| Compound | Space group | System | Functional | Remark | Result | experiment |
|---|---|---|---|---|---|---|
| cesium hafnium chloride (Cs2HfCl6) | Fm-3m | - | DFT-PBE | without LO-TO splitting | highest-frequency Γ mode without LO–TO splitting 313 cm-1 | - |
| Fe1 K1 Te2 | C2/c | ε_biax = +1.5% in the (010) plane | DFT-HSE06 | - | net spin moment 0.00 μB/atom | - |
| Ag1 Co3 Ni4 | P2/m | same cell size and shape as Co3Ni4Cu | DFT-PBE | - | computed electronic band gap 0.00 eV | - |
| Al5Co2MnPtNi | Pm | - | DFT-PBEsol | - | density 7.713 g/cm3; average distance from each atom to its closest neighbor 2.471 Å; a-axis length 6.434 Å; b 2.860 Å; mean first-shell distance at the Al site 2.639 Å | - |
| CuAu-I-type platinum manganese | - | - | PBE+rVV10L | - | formation energy per atom -0.45 eV/atom | - |
| AsScSeTe2 | R3m | - | PBE+D3(BJ) | - | Hill shear modulus 34.44 GPa; Young's modulus (Voigt–Reuss–Hill average) 84.57 GPa; single-crystal elastic constant C11 98.66 GPa; single-crystal elastic constant C12 25.69 GPa; single-crystal elastic constant C13 33.73 GPa | - |
| Bi2 Mg1 O6 Ti1 | R-3 | ε_biax = +3% in the (0001) plane | vdW-DF | - | volume per atom 13.8 Å³ per atom | - |
| Cu1 K1 Mo1 N2 | P-4m2 | -1.5% strain along the [100] axis, no transverse cell relaxation | DFT-PBE | - | computed electronic band gap 0.00 eV | - |
| ScInO3 | R3c | -2.4% biaxial strain in the (0001) plane | DFT-PBEsol | - | strain component in the direction normal to (0001) 2.575 % | - |
| B11 TiCu | - | +1% biaxial strain in (100), no Poisson relaxation | DFT-PBE | doubtful: it includes the strain energy of another functional's geometry | strain energy -7.568 meV per atom | - |
| ReO3-type aluminum fluoride | - | relaxed from the R32 structure | HSE06@PBE | - | computed electronic band gap 9.78 eV | AlF3 (R-3c): band gap = 11.0 eV (approximate value) |
| cubic BaTiO3 | Pm-3m | - | GW (G0W0@PBEsol) | - | computed minimum direct energy gap 3.312 eV | band gap = 3.41 eV (thermal gap from high-temperature equilibrium conductivity (above 600 C), conductivity minimum vs PO2) |